r²SCAN predicts that Si_Ga-Zn_Ga in gallium mononitride (charge 0, C1 symmetry, local vibrational mode: the 7th highest of 8, in a phonon gap) (remark: its lab check passed, but had no case like this) has a wave number within the harmonic approximation of 397 cm^-1 and a wavenumber ν̃ in the harmonic approximation (Si-30 replacing Si-28 on the defect's Si site) of 391 cm^-1. rev-vdW-DF2 predicts that the band of the Hf-O stretch of OH bonded to Hf (mixed with the Hf-O stretch of O bonded to Hf and Si; the lower in wavenumber of 2 such; one mode per cell) at the reacting site after the step Hf-O-H* + SiH(NMe2)3 → Hf-O-SiH(NMe2)2* + HNMe2 (earlier: HfCl4 binds at O-H and loses Cl as HCl, then H2O replaces the grafted group's Cl with OH, releasing HCl (three times)) on α-cristobalite SiO2(101) slab bearing 4.9 single silanols (≡Si-OH) per square nanometer of surface (cell area 1.6 nm²) (remark: the product may have lower forms) has an average length of the bonds undergoing the stretching vibration of 2.062 Å. ωB97M-V/SMD//B3LYP-D4 predicts that the first intermediate in the aqueous cleavage of the Si-N bond of Si(NH2)(OH)2-NH2 (a cluster model of silicon nitride) by H2PO4⁻ (3 further explicit waters, etchant at 1 mol/L, associative path; at this point: adduct) has a Wiberg index of the scissile Si–N bond to the leaving group of 0.44, a central Si atomic charge (IAO) of 1.80 e and an IAO charge on the leaving N of -0.76 e. r²SCAN predicts that an added bromine atom in amorphous Ti35Si22N43 (averaged over cells, excluding ZPE) (remark: not checked against measurements; a site's energy may be too low, if the glass itself settled; a most stable site has a host atom moved to another place, and a lower one may have been missed; the glass itself settled at a site, which makes this unsure; a learned potential made the glass) has a solution energy per atom at the energetically most favourable site, relative to Br2(g) of -1.03 eV. HISS predicts that Os_Sn in rutile tin(IV) oxide (P4_2/mnm, no. 136) (spin-polarized, total moment 0 μB at charge state +2 and 1 μB at charge state +1, not the lowest-energy structure but a metastable one at charge state +1) (remark: a lower electronic state was found) has a mass-weighted structural difference ΔQ = (Σ mi ΔR_i²)^½ between charge states +2 and +1 of 1.91 amu^½ Å and a maximum ionic displacement between the +2 and +1 charge states of 0.11 Å. r2SCAN+rVV10 predicts that the band of the C-H stretch of CH bonded to two C and Ta (one mode per cell) at the reacting site after the step RuCp2 → Ru(C5H5)* + C5H5* on Ta(110) (clean) (cell area 1.2 nm²) (remark: not checked against measurements; the product may have lower forms) has an out-of-plane IR intensity per cell of 0.0 km/mol. HSE06 ΔSCF on r2SCAN+rVV10 geometries gives a surface As atom (bonded to 2 Ga and In, and to Mo of the adsorbate; 0.4 Å below the adsorbate-free surface's top heavy atom) beside intact adsorbed MoO2Cl2 on In0.5Ga0.5As(110) (clean surface) (0.69 nm⁻² coverage) (remark: its lab check passed, but had no case like this; the alloy is an ordered stand-in) an As 3d5/2 chemical shift referenced to the substrate's own As 3d5/2 line of 0.47 eV. r2SCAN+rVV10//rev-vdW-DF2 predicts that the reaction Al(CH3CH(CH2)CH3)2(Me-amd)* → Al(CH3CH(CH2)CH3)(Me-amd)* + CH3CH(CH2)CH3* on Al-terminated NiAl(100) (Me-amd: N,N'-dimethylacetamidinate) (remark: this method puts whole depositions too far uphill) has a ΔrE for separately adsorbed species of -0.88 eV. HSE06 on r2SCAN geometries predicts that an O atom (bonded to 1 In, 1 Ga and 2 Zn; 3.11 Å from the defect) at an O vacancy (charge +2; the missing O was bonded to 1 In, 1 Ga and 2 Zn; nearest metals Zn at 1.9 Å, Ga at 2.2 Å, In at 2.6 Å, Zn at 2.7 Å and Zn at 3.0 Å) in amorphous InGaZnO4 of low density (4.75 g/cm³) (remark: such values missed their lab check; a learned potential made the glass; includes a lasting rearrangement of the glass) has a ¹⁷O quadrupole coupling constant (C_Q) of 4.02 MHz. r2SCAN molecular dynamics gives the recoil ejection of H2O from the surface of hydroxylated monoclinic HfO2(-111), with 2.3 terminal OH, 2.3 bridging OH and 2.3 H2O per nm² (single trajectory, recoil energy 1.59 eV, whole H2O group kicked along the outward surface normal, 1 O–Hf bond to the surface, group's O atom 0.25 Å below the topmost atom, 1.31 nm² cell, 0 K) (remark: may be off, as the trajectory didn't conserve energy well) an out-of-plane translational kinetic energy of the H2O group at time 13.3 fs of 1.16 eV, an out-of-plane translational kinetic energy of the H2O group at time 29.8 fs of 0.74 eV, an out-of-plane translational kinetic energy of the H2O group at time 49.3 fs of 0.49 eV, an out-of-plane translational kinetic energy of the H2O group at time 71.8 fs of 0.35 eV and an out-of-plane translational kinetic energy of the H2O group at time 100.3 fs of 0.27 eV. HSE06 ΔSCF on r2SCAN+rVV10 geometries predicts that a C atom (in C2H5; bonded to 2 H and C, and to Zr of the surface; C-C 1.53 Å, C-surface Zr 2.39 Å) of the adsorbed product of the step ZnEt* → Zn* + Et* (earlier: ZnEt2 dissociates at its bond to Et) on pristine monoclinic ZrO2(-111) (0.75 nm⁻² coverage) (remark: not checked against measurements; the product may have lower forms) has a carbon 1s binding-energy shift relative to gas-phase Zn(C2H5)2 C bonded to 3 H and C of -2.20 eV. r²SCAN gives the 48 Ga atoms in amorphous oxide with a metal composition of In:Ga:Zn = 1:4:1 (non-defective cell, melt-quench realization 7) (remark: not checked against measurements; a learned potential made the glass) a σ of the initial-state Ga 1s CLS over atoms of 0.26 eV, a most negative initial-state Ga 1s XPS chemical shift from the mean binding energy of -0.61 eV and a maximum ΔEB(Ga 1s) (initial-state, relative to the atoms' mean) of 0.69 eV. ωB97M-V/SMD//B3LYP-D4 gives the HF-containing peracetic acid (aq) oxidation of the Ge-Si bond of GeH(SiH3)2-SiH3 (SiGe cluster model) (one-step oxidation by 1 molar preassociated etchant with 3 added explicit waters) (remark: this method missed its lab check; the change with temperature is unreliable; ωB97M-V's barriers for Ge and SiGe are far above those from measured etch rates) a Δ‡G at 80 °C (greatest increase from the reactants or any preceding local minimum) of 128.9 kJ/mol and a log10 of the reaction rate per bond in 1/s from the Eyring equation at 80 °C with the preassociated etchant complex at 1 M of -6.2. harmonic transition-state theory on RPBE//rev-vdW-DF2 gives the reaction Rh(cyclo[CH2CH2CHCHCH2CHCHCH])(acac)* → Rh(acac)* + cyclo[CH2CH2CHCHCH2CHCHCH]* on Rh(100) (acac: acetylacetonate) (remark: only an estimate, as no saddle converged) a 200 °C forward rate constant, log10(k/s⁻¹) of 0.8, a 300 °C forward rate constant, log10(k/s⁻¹) of 3.1, a 400 °C forward rate constant, log10(k/s⁻¹) of 4.7 and a log₁₀(k_−1/s⁻¹), reverse step, per site with θ = 1 for each reacting adsorbate, T = 300 °C of -0.3. r²SCAN gives vacancy-mediated migration of scandium in molybdenum mononitride (Pnma, no. 62) (replacing molybdenum, paired with a molybdenum vacancy, with b < c < a) (remark: a structure wasn't relaxed in its final electronic state) a Bader charge on Sc in the most stable configuration of 1.81 e, a Sc magnetic moment in the lowest-energy configuration of 0 μB, a defect relaxation volume in the ground state of -2.8 Å3 and a d_min(Sc-N) in the lowest-energy configuration of 2.16 Å. RPBE gives Cu in place of Si at the Σ3 (112)[1-10] symmetric tilt boundary of CaF2-structure CoSi2 (1.04 nm² per solute atom) (remark: not checked against measurements; the fracture surfaces are metastable) a Rice-Wang embrittlement energy per solute atom, signed negative for embrittlers and positive for cohesion enhancers, solute at its lowest-energy site on either fracture surface of -0.25 eV.